## Ru (P63/mmc), complex of two manganese atoms replacing two ruthenium atoms, 96-site supercell, pair separation 4.69 Å, ideal site separation 4.69 Å, 2 common host neighbors, antiparallel spins
PBEsol on rescaled r2SCAN geometries results
remark: the same calculation in r2SCAN missed its lab check on indium's pairs in Cu and Ag; the functionals find different magnetic states
pair binding energy (positive when binding is favorable): 0.014 eV

## Mo (Im-3m), Cl-O pair (Cl on Mo's site and interstitial O), 108-site supercell, 2.71 Å apart, sharing no host neighbours, O beside 5 Mo
PBEsol on rescaled r2SCAN geometries results
remark: not checked against measurements; the interaction reaches far, so further shells and periodic images may matter
pair binding energy (positive when binding is favorable): 1.317 eV